First-principles data

Compound & Symmetry & System & Functional & Result & measured \\
\hline
B1 ClRb & - & - & GGA-PBE & theoretical band gap 5.06 eV & band gap = 8.3 eV \\
RuNbO$_4$ (ruthenium niobium oxide) & Cmmm, no. 65 & using the VNbO$_4$ cell parameters & GGA-PBEsol & density of states at the Fermi level 0.508 states/eV per atom; spin polarisation near the Fermi level -26.61 %; largest spin moment on one atom 0.674 μB & - \\
ClNNi$_2$ & P3m1, no. 156 & - & PET-OMat-S (machine-learned potential) & volume 13.4 Å³/atom & - \\
SiGeO4 & Cmmm & -1.5% uniaxial strain along [001] & rigid-ion Morse (force field) & energy relative to the unstrained cell 2.795 meV/atom; uniaxial stress, positive in tension -6.751 GPa & - \\
TiWO5 & Pmn21 & +2.4% biaxial strain in the (001) plane, other dimensions held & GGA-PBE & theoretical band gap 1.36 eV & - \\
Ge$_2$STe & P4/mmm, no. 123 & pressure: 6 GPa & GGA-PBE & lattice constant a 3.944 Å; lattice constant c 5.583 Å; density 5.829 g/cm³; mean distance to the nearest neighbour 2.789 Å; shortest distance from Te to its first shell of neighbours 2.789 Å; longest distance from Te to its first shell of neighbours 2.792 Å & - \\
MgCd$_2$S$_3$ (magnesium cadmium sulfide) & P6$_3$mc, no. 186 & pressure: 3 GPa & SevenNet-l3i5 (machine-learned potential) & volume 23.9 Å³/atom & - \\
In6P3As2Sb & P3m1 & -1.5% biaxial strain in the (0001) plane & PW91 & energy relative to the unstrained cell 4.549 meV/atom; mean in-plane stress, positive in tension -1.725 GPa & - \\